Computed values

Calculations on the exit-channel complex of the gas-phase TaF5 + Zn(C2H5)2 → Ta(C2H5)F4 + Zn(C2H5)F ligand exchange (spin multiplicity 1) with ωB97X-D3(BJ) yield a Ta-F distance (bond that the reaction breaks) of 2.06 Å, a Ta-F Mayer bond order (bond that the reaction breaks) of 0.57, a Zn-C distance (bond that the reaction breaks) of 4.28 Å, a Zn-C Mayer bond order (bond that the reaction breaks) of 0.00, a Ta-C distance (bond that the reaction forms) of 2.14 Å and a Ta-C Mayer bond order (bond that the reaction forms) of 1.09. With ωB97X-D3(BJ), we obtain for the transition state for gas-phase ligand exchange between TaF5 and SiH2Cl2 to give TaHF4 and SiHCl2F (on the singlet surface) a Ta-F distance (breaking bond) of 2.10 Å, a Ta-F Mayer bond order (breaking bond) of 0.44, a Si-H distance (breaking bond) of 1.66 Å, a Si-H Mayer bond order (breaking bond) of 0.50, a Ta-H distance (forming bond) of 1.90 Å and a Ta-H Mayer bond order (forming bond) of 0.45. Calculations on the abstraction reaction TaF5 + H → TaF4 + HF in the gas phase with ωB97X-D3(BJ) yield a Ta-F distance (reacting bond in the first reactant) of 1.85 Å, a Ta-F Mayer bond order (reacting bond in the first reactant) of 1.07 and a Hirshfeld charge on the Ta in the first reactant of 1.04 e. With ωB97X-D3(BJ), we obtain for the reactant complex of the gas-phase ligand exchange TaF5 + Zn(C2H5)2 → Ta(C2H5)F4 + Zn(C2H5)F (singlet) a Ta-F distance (bond that the reaction breaks) of 1.89 Å, a Ta-F Mayer bond order (bond that the reaction breaks) of 0.97, a Zn-C distance (bond that the reaction breaks) of 1.97 Å, a Zn-C Mayer bond order (bond that the reaction breaks) of 0.93, a Ta-C distance (bond that the reaction forms) of 3.70 Å and a Ta-C Mayer bond order (bond that the reaction forms) of 0.00.